Simulation summary

We ran PBEsol ΔSCF on HSE06 geometries on a Hf atom (bonded to 6 O at 1.94 to 2.56 Å; 2.5 Å from the defect's centre; 1.3 Å into the orthorhombic Hf0.5Zr0.5O2 from the interface) at an O vacancy (charge 0; 3.0 Å into the orthorhombic Hf0.5Zr0.5O2 from the interface) in a stack of orthorhombic Hf0.5Zr0.5O2(100) on amorphous SiO2 (remark: atoms' shifts narrowly missed their lab check; one small model of the interface; the alloy is an ordered stand-in; the frozen core made Hf's shifts 21% too large in test molecules) and found that its ΔEB(Hf 4f) relative to the same atom in the defect-free system is -0.60 eV, its initial-state component of the Hf 4f CLS vs. the same atom in the defect-free cell is -0.24 eV and its Hf 4f chemical shift due to final-state effects, relative to the same atom in the defect-free system is -0.36 eV.
We ran r2SCAN+rVV10 on Mg- and Nb-codoped o-HfO2 (Pca2₁), Mg at 3.12% and Nb at 6.25% of the cation sublattice (fully relaxed, one Hf29Nb2MgO64 SQS, uniform shift-across (SA) switching path through Pbcm, O passing through the cation planes) (remark: not checked against measurements) and found that its ferroelectric switching energy barrier is 158.4 meV per formula unit, its energy of the switched state relative to the initial state, with the dopant sites unchanged is -1.6 meV per formula unit and its spontaneous polarisation along c, taken as half the switched charge is 68.4 μC/cm2.
When the reaction O-H* + Si2Cl6 → O-Si(SiCl3)Cl2* + HCl (first ligand exchange; SiCl3 = trichlorosilyl) on α-quartz SiO2(10-10) with 7.6 vicinal silanols per nm² (calculated in a cell of 1.31 square nanometers) is calculated with r2SCAN+rVV10, the ε_HOMO of the starting slab relative to the vacuum level is -8.50 eV, the vacuum-referenced LUMO level of the slab prior to the reaction is -2.06 eV, the energy of the slab's highest occupied state with respect to vacuum after reaction and desorption of any gaseous byproduct is -7.93 eV and the energy of the slab's lowest unoccupied state relative to the vacuum level after reaction and removal of any gas-phase product is -1.90 eV.
When the band of the C-C stretch of CH bonded to two C and Ru (mixed with the bend of CH bonded to two C and Ru; 3 modes per cell) at the reacting site after the step O-H* + Ru(EtCp)(dmpd) → O-Ru(EtCp)* + Hdmpd (dmpd = 2,4-dimethylpentadienyl) on HfO2(-111) (monoclinic, hydroxylated, terminal OH 2.3/nm², bridging OH 2.3/nm²) (cell covering 1.3 square nanometres) is calculated with rev-vdW-DF2 (remark: the product may have lower forms), the ⟨d⟩ of the stretching bonds is 1.440 Å.
We ran r2SCAN+rVV10 on antiparallel bilayer CdI2-type PbBr2, sliding AbC AcB → AbC BaC (anion positions in capital letters, lowest atomic plane first) (remark: this method missed its lab check) and found that its shear domain wall thickness in the FK model is 2.20 nm.
We ran DFT-r2SCAN on NbN (#225) (stretched along [100] with all other stress components relaxed to a constant 2 GPa hydrostatic tension, stress and strain in excess of their hydrostatic values) (remark: in r2SCAN the structure is unstable, or nearly so, even before it's strained) and found that its tensile Cauchy stress σ at a strain of 15% is 28.0 GPa.
When dissolved Sn in ZrSi2 (#63) (rich limits from the elemental reference phases or the onset of spontaneous vacancy formation, neglecting secondary compound phases) is calculated with DFT-r2SCAN (remark: this method missed its lab check), the equilibrium activation energy Q for diffusion via Si vacancies in the Zr-rich limit, measured from its lowest-energy site is 1.04 eV and the equilibrium activation energy Q for diffusion via Si vacancies in the Si-rich limit, measured from its lowest-energy site is 1.84 eV.
We ran one-shot HSE06 on r2SCAN+rVV10 orbitals and geometries on an unsupported 8-cation-layer (101) slab cleaved from ferroelectric o-Hf0.5Zr0.5O2 (Pca21) ([001] polar axis, Hf and Zr on alternating atomic planes, adsorption of 3 H2O per face plus transfer of 1 H⁺ from the positive to the negative face in each 37 Å² cell) (remark: not checked against measurements; sensitive to the arrangement of H; the k-mesh can miss a band edge) and found that its EA of the negatively polarized surface is 0.86 eV.
We ran rev-vdW-DF2 on r2SCAN+rVV10 geometries on the reaction Sn-O + NH3 → Sn-NH2 + H-O of one molecule with one Sn-O bond in non-crystalline SnO2 (breaking one 2.01 Å bond, chosen for its low saddle-point energy, between an attacked Sn with 6 O ligands and a leaving O linking 3 Sn at 132° and 138° to the bond) (remark: barely checked against measurements; a learned potential made the glass; other bonds change too; probably about 0.2 eV too low, to judge by coupled cluster on molecules; the search is unsure in glasses with a metal; includes the molecule's move from another atom, where it may react more easily; the attacked bond doesn't fully break) and found that its ΔE‡ relative to the molecule's lowest minimum beside the bond is 0.50 eV.
When Ta adatom on freestanding pristine 1H-WSe2 monolayer, biaxially stretched by 6% is calculated with r2SCAN+rVV10 (remark: not checked against measurements), the barrier to cross the sheet from its most stable binding site is 4.84 eV.
When the reaction CH3CH2CHC* → CH3CHCHC* + H* on Al/Cu-terminated η2-CuAl(001) (axes b < c < a) is calculated with harmonic transition-state theory on optB88-vdW//rev-vdW-DF2 (remark: the same calculation in rev-vdW-DF2 missed its lab check on barriers), the log10 of the forward rate constant in s⁻¹ at 200 °C is 3.1, the log10 of the forward rate constant in s⁻¹ at 300 °C is 4.8, the log10 of the forward rate constant in s⁻¹ at 400 °C is 6.0 and the 300 °C reverse rate constant per site at unit coverages, log10(k/s⁻¹) is 4.7.
When a Pca21 ZrO2(001) capacitor with VO2-terminated SrVO3(001) electrodes under short-circuit boundary conditions (8 cation planes, Pm-3m perovskite SrVO3 strained to fit the film, abrupt monodomain, fluorite (cubic) polarization reference) is calculated with PBEsol with a finer k-mesh on r2SCAN+rVV10 geometries (remark: the same calculation in HSE06 missed its lab check; the electrode is strained by up to 6.3%; an electrode reconstructed; sensitive to spin), the electron barrier height for polarization directed away from the interface is 0.94 eV and the Schottky barrier for holes ΦBp (P toward the contact) is 1.54 eV.
When the O_i-P_Ge complex in diamond-cubic Ge (#227) (at the measured lattice, charge +1, Cs symmetry, local vibrational mode: the highest of 4, shared by the defect's O and P) is calculated with RPBE, the harmonic vibrational frequency (64-site supercell, single k-point) is 920 cm⁻¹.
We ran harmonic transition-state theory on rev-vdW-DF2 on the reaction HI* → H* + I* on Ru(0001) precovered with 1.3 hfac per nm² (1.59 nm² cell, hfac: hexafluoroacetylacetonate) (remark: this method missed its lab check on clean surfaces' barriers; any barrier to entering the layer is left out; the saddle is mainly another motion than the bond's breaking) and found that its decadic logarithm of the reactive sticking coefficient at 300 °C in the absence of blocking by the layer is 0.0.
When the Vac_O-Hf_Al complex in alpha-Al2O3 (charge -1, spin 1, about C1 symmetry, nucleus: O with 4 Al at 1.86 to 1.98 Å, 3.23 Å from the atom with the most spin) is calculated with DFT-HSE06 (remark: the ground state is unsure), the ¹⁷O A_iso is -33.3 MHz, the anisotropic ¹⁷O hyperfine coupling constant b (A∥ = a + 2b) is -2.74 MHz, the ¹⁷O quadrupolar coupling constant CQ is 2.45 MHz, the ηQ is 0.40, the Voronoi atomic spin population ρ is 0.063 electrons and the atomic s spin population ρs (PAW sphere) is 0.007 electrons.
We ran transition-state theory on HSE06-D3(BJ)//r2SCAN+rVV10 on the reaction I* + H* → HI(g) (recombinative desorption) at the two atoms of one dimer (Ge-I and Sn-H) on otherwise H-terminated Ge(001)-(2×1) (cell cross-section 2.56 nm² parallel to the surface) (remark: r2SCAN+rVV10 missed its lab check on barriers; the products lie above the transition state) and found that its log10 k (k in s⁻¹) at 300 °C is -0.6, its log10 k (k in s⁻¹) at 400 °C is 1.5 and its log10 k (k in s⁻¹) at 500 °C is 3.1.